DFT results

[r²SCAN] NiMnP (Pnma): ΔEf = -0.64 eV atom⁻¹
[HSE06] Rh2UO6 (P42/mnm): ΔEf = -1.98 eV atom⁻¹
[r²SCAN+rVV10] MnIn6Bi2 (Amm2): ΔEf = 0.05 eV atom⁻¹
[r²SCAN] NdMgCu4 (F-43m): ΔEf = -0.18 eV atom⁻¹